DFT results

formula, space group, system, theory, remark, result
LaCuO3, "R-3c, #167", -, r²SCAN+SOC, -, electronic DOS in a window of about ±0.4 eV centered on the Fermi energy 0.242 states/eV per atom
Ta2CrFe3, "R-3m, #166", "neutral antisite Ta on the Cr sublattice, 24-atom cell, from the pure elements", r²SCAN, -, defect formation enthalpy ΔH_f 0.29 eV
MgCdZn2O4, Pmm2, "neutral O vacancy (next to 2 Mg and 2 Zn), 32-atom cell, from the pure elements", HSE06, doubtful: it includes the strain energy of another functional's geometry, defect formation enthalpy ΔH_f 4.95 eV
BaPt2P, "I41/amd, #141", "Se-on-P substitution, 1 in 8", r²SCAN, -, electronic DOS in a window of about ±0.4 eV centered on the Fermi energy 0.274 states/eV per atom